* Hf2TiAgN (P4/mmm): r2SCAN meta-GGA reflectance trough wavelength 480 nm, dip reflectance 47 %
* Sc<sub>5</sub>HfAu<sub>6</sub> (Immm): r2SCAN meta-GGA reflectance trough wavelength 500 nm, dip reflectance 28 %
* Y<sub>3</sub>Pd<sub>2</sub>Ga<sub>3</sub>Ge (P-62m): r2SCAN meta-GGA reflectance trough wavelength 450 nm, dip reflectance 47 %
* YTi<sub>4</sub>Rh<sub>5</sub> (P4/mmm): r2SCAN meta-GGA reflectance trough wavelength 560 nm, dip reflectance 44 %
* La<sub>4</sub>ZnAl<sub>3</sub> (P4/mmm): r2SCAN meta-GGA reflectance trough wavelength 610 nm, dip reflectance 56 %
* ordered Ba<sub>0.5</sub>Ca<sub>0.5</sub>Si<sub>2</sub> (Pbam): r2SCAN meta-GGA reflectance trough wavelength 420 nm, dip reflectance 35 %
* Sr3Ni2Cu2P4 (P-3m1): r2SCAN meta-GGA reflectance trough wavelength 480 nm, dip reflectance 26 %
* BaZn<sub>2</sub>Ga<sub>6</sub> (P4/mmm): r2SCAN meta-GGA reflectance trough wavelength 630 nm, dip reflectance 73 %